First-principles data

At the DFT (PBEsol) level, N5V4 [I4/m] shows a volume per atom of 9 Å^3/atom. At the hybrid DFT (HSE06) level, ordered Sn0.5Ge0.5O2 [I41md] shows a computed largest gap near EF of 3.165 eV and a computed HOMO-LUMO gap of 3.165 eV. According to vdW-DF3-opt2, ordered GeSe0.5Te0.5 [R3m] (remark: doubtful: it includes the strain energy of another functional's geometry) has an E_f of -0.2 eV/atom. According to optB86b-vdW, a neutral Sn vacancy in Y2InSn2 [P4/mbm] (30-atom cell, from the pure elements) (remark: doubtful: it includes the strain energy of another functional's geometry) has a formation energy of 1.3 eV.